Computed values

Formula & Space group & Theory & Result \\
\hline
GdMgB5O10 & P21/c & r²SCAN & mean Bader charge (Gd) 2.28 e; mean Bader charge (Mg) 1.78 e; mean Bader charge (B) 2.43 e; mean Bader charge (O) -1.62 e \\
TaFeNiIr & Pmmm & r²SCAN & mean Bader charge (Ta) 1.41 e; mean Bader charge (Fe) 0.17 e; mean Bader charge (Ni) -0.31 e; mean Bader charge (Ir) -1.26 e \\
Co$_2$F$_5$Na & No. 63 & r2SCAN+U & mean Bader charge (Na) 0.92 e; mean Bader charge (Co) 1.54 e; mean Bader charge (F) -0.80 e \\
K3GeO3(NH2) & P-1 & r²SCAN & mean Bader charge (K) 0.84 e; mean Bader charge (Ge) 2.29 e; mean Bader charge (O) -1.39 e; mean Bader charge (N) -1.40 e; mean Bader charge (H) 0.38 e \\
AuSi$_2$Ti & No. 63 & r²SCAN & mean Bader charge (Ti) 1.31 e; mean Bader charge (Au) -1.05 e; mean Bader charge (Si) -0.13 e \\
BiMg & No. 19 & r2SCAN+rVV10 & mean Bader charge (Mg) 1.49 e; mean Bader charge (Bi) -1.49 e \\
AlLaNi & No. 62 & r²SCAN & mean Bader charge (La) 1.16 e; mean Bader charge (Ni) -1.71 e; mean Bader charge (Al) 0.55 e \\
hexagonal CeLaH2Cl4 & P-6m2 & r2SCAN+rVV10 & mean Bader charge (La) 2.00 e; mean Bader charge (Ce) 1.98 e; mean Bader charge (H) -0.58 e; mean Bader charge (Cl) -0.70 e \\
AlMn$_5$V$_4$ & No. 123 & r²SCAN & mean Bader charge (V) 0.57 e; mean Bader charge (Mn) -0.55 e; mean Bader charge (Al) 0.47 e \\
Au$_5$Cu$_5$In$_2$ & No. 12 & r²SCAN & mean Bader charge (Cu) 0.21 e; mean Bader charge (Au) -0.53 e; mean Bader charge (In) 0.78 e \\
MnO$_6$PtRh & No. 163 & r²SCAN & mean Bader charge (Mn) 1.98 e; mean Bader charge (Pt) 1.73 e; mean Bader charge (Rh) 1.63 e; mean Bader charge (O) -0.89 e \\
LiScNiPb & F-43m & r²SCAN & mean Bader charge (Li) 0.83 e; mean Bader charge (Sc) 1.40 e; mean Bader charge (Ni) -1.05 e; mean Bader charge (Pb) -1.18 e \\